The (11$\bar{2}$0) surface plane of AgCo$_{3}$ [P$\bar{6}$m2] (5.2 Å film) was studied in PBEsol (remark: doubtful), where its near-E$_{F}$ spin polarization equals -72.71 %.
Within r2SCAN, the (100) surface plane of CoLuH$_{3}$ [Cmcm] (5.3 Å film) (remark: doubtful) is found to have a near-E$_{F}$ spin polarization of -6.37 %.
NiAg$_{2}$O$_{2}$ [R$\bar{3}$m] was studied in WC (remark: doubtful), where its near-E$_{F}$ spin polarization equals 40.29 %.
Within HSE06, Ru$_{4}$VGe$_{3}$ [I4/mmm] (remark: doubtful) is found to have a near-E$_{F}$ spin polarization of -8.36 %.
Within r2SCAN+rVV10, the (010) surface plane of NiPd$_{3}$Fe$_{4}$ [C2/m] (6.8 Å film) (remark: doubtful) is found to have a near-E$_{F}$ spin polarization of -60.28 %.
The (110) surface of FeCo6Ni2 [Immm] (9.3 Å film) was studied in r2SCAN (remark: doubtful), where its near-E$_{F}$ spin polarization equals -63.18 %.
Within BEEF-vdW, the (110) surface plane of GaCu$_{2}$Mn [Fm$\bar{3}$m] (4.1 Å film) (remark: doubtful) is found to have a near-E$_{F}$ spin polarization of -14.70 %.
Within PBEsol, a neutral missing Co atom in Zn$_{2}$CoMn [P4mm] (32-atom cell) is found to have a near-E$_{F}$ spin polarization of -16.04 %.
Within BEEF-vdW, the (100) surface plane of NiPdPtFe [I$\bar{4}$m2] (5.7 Å film) (remark: doubtful) is found to have a near-E$_{F}$ spin polarization of -74.42 %.
Within r2SCAN+rVV10, the (100) surface plane of Pt$_{3}$Co [I4/mmm] (5.7 Å film) (remark: doubtful) is found to have a near-E$_{F}$ spin polarization of -32.94 %.
Within r2SCAN+rVV10, a substitutional Nb impurity at the Ti site in FeTiK$_{2}$O$_{6}$ [P4mm] (1 in 4) (remark: doubtful) is found to have a near-E$_{F}$ spin polarization of 24.61 %.
Within PBEsol, the (100) surface plane of Bi$_{2}$Mn$_{2}$Ba [I4/mmm] (6.8 Å film) (remark: not the ground state; doubtful) is found to have a near-E$_{F}$ spin polarization of 38.38 %.